DFT results

crystal; space group; case; functional; remark; workfunction [eV]
Hf2NiZr(110); No. 123; thickness t = 6.7 Å; HSE06; -; 3.76
InPd2Pu2(100); No. 127; thickness t = 7.4 Å; r²SCAN; not the ground state; 3.04